Simulation summary

Q: What does CHGNet 0.3.0+D3(BJ) (machine-learned potential) give for Sr₂TiSnO₆ (P4/mmm) (external pressure of 8 GPa)?
A: The volume is 12 A^3/atom.